Computed values

## cubic InAlO<sub>3</sub> (indium aluminum oxide) (space group Pm-3m), under an applied pressure of 6 GPa
PBE results
unit-cell parameter a: 3.674 Å
mass density: 6.356 g/cm^3
average distance from each atom to its closest neighbor: 1.989 Å
minimum distance from In to its nearest neighbors: 2.598 Å
longest In bond length in the first coordination shell: 2.598 Å
relative volume change: -3.076 %

## Ru2Rh3CoAl6 (space group Pmmm)
PBE results
lowest zone-centre optic mode frequency (negative when imaginary): 87.38 cm^-1

## tetragonal ordered In<sub>0.25</sub>Ga<sub>0.25</sub>Al<sub>0.5</sub>N (space group I-4)
LDA results
calculated E<sub>gap</sub>: 2.1 eV

## rhombohedral ordered Cd<sub>0.5</sub>Hg<sub>0.5</sub>S<sub>0.5</sub>Te<sub>0.5</sub> (space group R3m), +3% (0001) biaxial strain
PBE results
remark: without LO-TO splitting
top zone-centre optical mode: 239 cm^-1